| formula | symmetry | system | functional | result |
|---|---|---|---|---|
| tetragonal Pt5Li | No. 123 | - | PBEsol+SOC | electronic DOS in a window of about ±0.2 eV centered on the Fermi energy 1.270 states/eV per atom |
| trigonal Mg3Pt2ZnSi2 | No. 156 | - | LDA | electronic DOS in a window of about ±0.2 eV centered on the Fermi energy 0.262 states/eV per atom |
| tetragonal Ta4CoSi | No. 97 | +0.8% uniaxial strain along [110] | HSE06 | electronic DOS in a window of about ±0.2 eV centered on the Fermi energy 0.720 states/eV per atom; E(ε) − E(0) 1.049 meV atom⁻¹; uniaxial tensile stress (negative in compression) 2.555 GPa |
| tetragonal CoRh2Pt | No. 119 | - | WC | electronic DOS in a window of about ±0.2 eV centered on the Fermi energy 1.437 states/eV per atom; mean Fermi speed 2.986 10⁵ m/s; spin polarization near E_F -18.03 %; largest local spin magnetic moment μ_spin 1.848 μB |
| trigonal Hf2VS3Se3 | No. 156 | on the lattice of Hf2SnS3Se3 | vdW-DF-C09 | electronic DOS in a window of about ±0.2 eV centered on the Fermi energy 0.479 states/eV per atom; spin polarization near E_F 83.50 %; largest local spin magnetic moment μ_spin 1.498 μB |
| orthorhombic ZnCuAl | No. 40 | - | PBEsol | electronic DOS in a window of about ±0.2 eV centered on the Fermi energy 0.155 states/eV per atom; ħω_p (directional average) 4.650 eV; orientation-averaged ρλ product 20.99 10⁻¹⁶ Ω m² |
| CrRh4 | I4/m | +1% uniaxial strain along [100], other dimensions held | PBEsol | electronic DOS in a window of about ±0.2 eV centered on the Fermi energy 1.132 states/eV per atom; spin polarization near E_F 11.46 %; largest local spin magnetic moment μ_spin 1.642 μB; E(ε) − E(0) 1.769 meV atom⁻¹; uniaxial tensile stress (negative in compression) 4.338 GPa |
| NiAs-type niobium monosulfide | - | - | HSEsol | electronic DOS in a window of about ±0.2 eV centered on the Fermi energy 0.516 states/eV per atom; mean Fermi speed 6.743 10⁵ m/s |
| orthorhombic MgAl | No. 63 | - | LDA | electronic DOS in a window of about ±0.2 eV centered on the Fermi energy 0.418 states/eV per atom |
| tetragonal Ta2W2Mo | No. 107 | +3% uniaxial strain along [100] | v2-sregTM | electronic DOS in a window of about ±0.2 eV centered on the Fermi energy 0.521 states/eV per atom |
| PdNiCu4 | P4/mmm | - | HSEsol+SOC | electronic DOS in a window of about ±0.2 eV centered on the Fermi energy 0.291 states/eV per atom |
| cubic Cu3AsS4 | No. 215 | - | OFR2 | electronic DOS in a window of about ±0.2 eV centered on the Fermi energy 0.312 states/eV per atom |